First-principles data

CoNiSi2 (cobalt nickel silicide) (Pmn2_1, orthorhombic), neutral silicon-site vacancy (V_Si) (site 2 of 2), 32-atom supercell, -1.5% in-plane biaxial strain, (100)-oriented in the ordered crystal's frame by PBEsol -> N(E) within ~0.4 eV of EF 0.449 states/eV per atom
IrSi (iridium monosilicide) (P2_13, cubic), (001) facet, film 4.7 angstroms in thickness by PBEsol -> IP 4.88 eV
WGe2 (I4/mmm), (001) surface, 16.6 Å film by revPBE -> work function Φ 4.38 eV
FeCo2NiB4 (iron cobalt nickel boride) (Amm2, orthorhombic), neutral interstitial nitrogen (N_i), supercell size: 24 atoms, reference: pure elements by SevenNet-l3i5 (machine-learned potential) -> formation energy E_f 2.10 eV
intermetallic Ag2PdSn(100) (Pmn2_1, orthorhombic), film 7.0 angstroms in thickness by PBEsol (remark: doubtful) -> N(E) within ~0.2 eV of EF 0.475 states/eV per atom
Ta2VCN2(010) (Amm2, orthorhombic), film 9.0 angstroms in thickness by PBE -> N(E) within ~0.2 eV of EF 0.787 states/eV per atom
HfTiO4 (Pc), neutral Ti-on-Hf antisite, 24-atom cell, from the pure elements by PBEsol (remark: doubtful) -> formation energy E_f 2.08 eV
YSc2InN4 (yttrium scandium indium nitride) (R3m, rhombohedral), neutral yttrium-site vacancy (V_Y), supercell size: 32 atoms, reference: pure elements by PBEsol -> formation energy E_f 8.39 eV
SnCuO2 (tin copper oxide) (P4/nmm, tetragonal), (100) facet, film 3.8 angstroms in thickness by revPBE+D3(BJ) (remark: doubtful: it includes the strain energy of another functional's geometry) -> γ_surf 0.64 J/m²
ordered Sn0.5Ge0.5O2(100) (P-42_1m, tetragonal), film 9.2 angstroms in thickness by PBEsol -> γ_surf 1.11 J/m²
ordered Sn0.75Si0.25C (P-43m, cubic), neutral silicon on the tin site (Si_Sn), supercell size: 32 atoms, reference: pure elements by PBE+D3 (remark: doubtful: it includes the strain energy of another functional's geometry) -> formation energy E_f -2.13 eV
zinc-blende SnC (F-43m), (110) surface, 3.6 Å film, hydrogen-capped by PBEsol -> electron affinity χ 2.05 eV
L21 NbNi2Al by LDA -> N(E) within ~0.2 eV of EF 0.643 states/eV per atom, mean Fermi velocity ⟨vF⟩ 3.194 10⁵ m/s
Sr2ZrTiO6 (I4/m), (100) surface, 8.4 Å film by SevenNet-l3i5 (machine-learned potential) -> γ_surf 0.97 J/m²
ordered Mg0.2Hg0.8S (R3m, rhombohedral) by PBE -> bulk modulus B 51 GPa
NbMoS4 (niobium molybdenum sulfide) (Cm, monoclinic), isolated sheet, 3-layer by optB88-vdW -> N(E) within ~0.2 eV of EF 0.505 states/eV per atom
simple cubic Ge (Pm-3m), Sn substituting for Ge, 1 in 32 by BLYP -> N(E) within ~0.4 eV of EF 0.458 states/eV per atom
ordered Si0.5Ge2.5N4 (I-4, tetragonal) by PBEsol -> calculated density 5.434 g/cm³, mean nearest-neighbour (NN) spacing 1.806 Å, lattice constant a 6.770 Å, lattice constant c 6.711 Å, mean separation ⟨d⟩ between silicon and its 4 closest neighbors 1.756 Å, mean separation ⟨d⟩ between germanium and its 4 closest neighbors 1.845 Å
Ta3Mo3Al2C4 (tantalum molybdenum aluminum carbide) (P3m1, trigonal), niobium on the molybdenum site (Nb_Mo) (site 3 of 3), 11.1% Nb doping by rev-vdW-DF2 -> N(E) within ~0.4 eV of EF 0.421 states/eV per atom
Ti2Ni2GeSi (Pmn21), (100) surface, 5.5 Å film by LDA -> work function Φ 4.78 eV
intermetallic Mg2Zn, slab cut parallel to the (001) plane, ~10 Å thick ({0001} of the parent hexagonal lattice), outermost Mg replaced by Cd by PBE -> mean nearest-neighbour (NN) spacing 2.916 Å, height difference Δz between the highest and lowest atoms 7.790 Å, dNN between a substituted site and the rest of the film 2.889 Å
ordered GaSe0.5S0.5 (R3m, rhombohedral) by r2SCAN+D3(BJ) -> calculated electronic band gap 1.52 eV
TiO2, (100) film, about 12 Å thick, with Se for the outermost O by HSEsol -> electron affinity χ 4.96 eV
TaMoSe4 (tantalum molybdenum selenide) (Cm, monoclinic), isolated sheet, 5-layer by r2SCAN+rVV10 -> mean nearest-neighbour (NN) spacing 2.552 Å, height difference Δz between the highest and lowest atoms 29.06 Å, average spacing between neighboring layers 6.431 Å
Zn2SSe (P63mc), (10-10) surface, 3.4 Å film by PBEsol -> calculated Eg (direct) 2.229 eV
intermetallic TiNbAl6 (C2/m, monoclinic), neutral aluminum-site vacancy (V_Al) (next to 8 Al, 2 Nb and 2 Ti), 24-atom supercell by PBE -> N(E) within ~0.4 eV of EF 0.486 states/eV per atom
CuSn4 (Ccce), (110) surface, 5.6 Å film by PBE -> N(E) within ~0.2 eV of EF 0.416 states/eV per atom
cubic strontium hafnate by PBE -> bulk modulus B 162 GPa
ordered Sc0.8In0.2N(100) (C2/m, monoclinic), film 4.6 angstroms in thickness by PBEsol -> γ_surf 3.37 J/m²
ordered Al0.625In0.125Ga0.25P0.25As0.75 (Pm, monoclinic) by r²SCAN (remark: doubtful: it includes the strain energy of another functional's geometry) -> E_f -0.57 eV/atom
ordered Sb2S1.5Te1.5 (Cm, monoclinic) by PBE+D3(BJ) -> hole effective mass (harmonic mean over directions) 0.254 m_e
CuAu-ordered GaAlN2 (P-4m2), neutral N vacancy, 32-atom cell, from the pure elements by PBEsol -> formation energy E_f 4.77 eV